Crystal & Theory & Remark & Result \\
\hline
tetragonal lanthanum copper oxyselenide (102) with a tetragonal lanthanum copper oxysulfide (102) overlayer & r2SCAN+rVV10 & - & work of separation 1.67 J/m²; shortest distance across 2.34 Å; interface dipole -0.279 eV \\
orthorhombic RbO(011) with a cubic lithium fluoride (100) overlayer & r2SCAN+rVV10 & - & work of separation 0.190 J/m²; shortest distance across 2.95 Å; interface dipole 0.108 eV \\
orthorhombic yttrium orthoaluminate (001) with a cubic molybdenum(110) overlayer & r2SCAN+rVV10 & this method failed a lab check: work of separation & work of separation 2.10 J/m² \\
monoclinic vanadium pentoxide (001) with a rhombohedral bismuth selenide (0001) overlayer & r2SCAN+rVV10 & - & work of separation 0.226 J/m²; shortest distance across 2.97 Å; interface dipole -1.52 eV \\
hexagonal copper scandium oxide (10-10) with a tetragonal ruthenium dioxide (100) overlayer & r2SCAN+rVV10 & this method failed a lab check: work of separation & work of separation 1.83 J/m² \\
hexagonal niobium nitride (10-11) with a trigonal nickel ditelluride (0001) overlayer & r2SCAN+rVV10 & - & work of separation 2.20 J/m²; shortest distance across 2.74 Å; contact potential 1.05 eV \\
rhombohedral potassium bismuth sulfide (10-11) with a trigonal magnesium chloride (0001) overlayer & r2SCAN+rVV10 & - & work of separation 0.140 J/m²; shortest distance across 3.36 Å; interface dipole -0.106 eV \\
cubic yttrium sesquicarbide (100) with a cubic platinum(100) overlayer & r2SCAN+rVV10 & - & work of separation 4.47 J/m²; shortest distance across 1.93 Å; contact potential 2.93 eV \\
tetragonal cadmium diarsenide (100) with a cubic yttrium dihydride (111) overlayer & r2SCAN+rVV10 & this method failed a lab check: work of separation & work of separation 1.16 J/m² \\
cubic yttrium dititanate (110) with a cubic yttrium nitride (100) overlayer, fit 2 & r2SCAN+rVV10 & - & work of separation 1.61 J/m²; shortest distance across 1.92 Å; interface dipole -0.503 eV \\
tetragonal strontium orthotitanate (001) with an orthorhombic sodium magnesium fluoride (010) overlayer & r2SCAN+rVV10 & - & work of separation 2.04 J/m²; shortest distance across 1.99 Å; interface dipole 0.992 eV \\
cubic lead sulfide (100) with a cubic cadmium sulfide (100) overlayer & r2SCAN+rVV10 & - & work of separation 0.635 J/m²; shortest distance across 2.62 Å; interface dipole 0.356 eV \\
cubic potassium bromide (100) with a tetragonal dihafnium silicide (001) overlayer & r2SCAN+rVV10 & this method failed a lab check: work of separation & work of separation 0.519 J/m² \\
tetragonal Ca$_4$P$_2$O(001) with a cubic calcium telluride (100) overlayer, fit 2 & r2SCAN+rVV10 & - & work of separation 0.414 J/m²; shortest distance across 3.13 Å; interface dipole 0.365 eV \\
rhombohedral Pd$_{20}$Te$_7$(11-20) with a cubic palladium(100) overlayer, fit 2 & r2SCAN+rVV10 & - & work of separation 2.89 J/m²; shortest distance across 2.57 Å; contact potential 0.275 eV \\
monoclinic yttrium disilicate (110) with a cubic yttrium nitride (100) overlayer & r2SCAN+rVV10 & - & work of separation 1.36 J/m²; shortest distance across 2.30 Å; interface dipole -0.769 eV \\
Pnma LaRhO3(100) on Pnma NdGaO3(001) & r2SCAN+rVV10 & - & work of separation 3.31 J/m²; shortest distance across 1.98 Å; interface dipole -0.551 eV \\
tetragonal palladium sulfide (001) with a cubic sodium iodide (100) overlayer & r2SCAN+rVV10 & - & work of separation 0.478 J/m²; shortest distance across 2.78 Å; interface dipole -0.578 eV \\
trigonal CaZn$_2$P$_2$(0001) with a cubic beryllium telluride (111)B overlayer & r2SCAN+rVV10 & - & work of separation 1.03 J/m²; shortest distance across 2.06 Å; interface dipole -0.308 eV \\
orthorhombic Sr$_3$Sn$_2$O$_7$(100) with an orthorhombic calcium zirconate (010) overlayer & r2SCAN+rVV10 & - & work of separation 2.69 J/m²; shortest distance across 2.10 Å; interface dipole 1.64 eV \\
cubic zinc telluride (110) with a cubic magnesium oxide (100) overlayer & r2SCAN+rVV10 & - & work of separation 0.250 J/m²; shortest distance across 3.23 Å; interface dipole -0.214 eV \\
cubic calcium sulfide (100) with a hexagonal niobium digermanide (10-10) overlayer & r2SCAN+rVV10 & this method failed a lab check: work of separation & work of separation 0.980 J/m² \\
Fm-3m BaF2(111) on Fm-3m Xe(111), fit 3 & r2SCAN+rVV10 & - & work of separation 0.132 J/m²; shortest distance across 3.52 Å; interface dipole 0.103 eV \\
rhombohedral calcium hexafluoroplatinate (11-20) with a monoclinic Ga$_4$GeO$_8$(20-1) overlayer & r2SCAN+rVV10 & - & work of separation 1.25 J/m²; shortest distance across 2.09 Å; interface dipole 1.53 eV \\
Fm-3m Ca(100) on P21/m HfTe3(001) & r2SCAN+rVV10 & - & work of separation 1.67 J/m²; shortest distance across 3.11 Å; contact potential -2.08 eV \\
cubic titanium carbide (100) with a cubic copper(111) overlayer & r2SCAN+rVV10 & - & work of separation 2.54 J/m²; shortest distance across 2.13 Å; contact potential 0.296 eV \\
trigonal tin diselenide (0001) with a cubic copper(111) overlayer & r2SCAN+rVV10 & this method failed a lab check: work of separation & work of separation 1.45 J/m² \\
P2/c MgWO4(010) on P42/mnm SnO2(100), fit 2 & r2SCAN+rVV10 & - & work of separation 0.878 J/m²; shortest distance across 1.98 Å; interface dipole -1.33 eV \\
P42/nmc ZrO2(101) on I41/amd NbBO4(100) & r2SCAN+rVV10 & - & work of separation 1.59 J/m²; shortest distance across 1.87 Å; interface dipole -1.02 eV \\
orthorhombic Na$_3$AgO$_2$(011) with a trigonal calcium magnesium nitride (10-11) overlayer & r2SCAN+rVV10 & - & work of separation 0.931 J/m²; shortest distance across 1.95 Å; interface dipole 0.471 eV \\
P-4m2 Si3Ge(112) [diamond structure (110)] on P-4m2 InGaP2(112) [zincblende (110)] & r2SCAN+rVV10 & - & work of separation 2.43 J/m²; shortest distance across 2.28 Å; interface dipole 0.210 eV \\
hexagonal SrCuAs(10-10) with a cubic gallium antimonide (100) overlayer & r2SCAN+rVV10 & - & work of separation 0.964 J/m²; shortest distance across 2.36 Å; interface dipole 0.697 eV \\